First-principles data

Crystal  Space group  Method  ΔE_f [eV/atom]
Cs₂RbPu₃F₁₂  R3̄m  r²SCAN+U  -3.67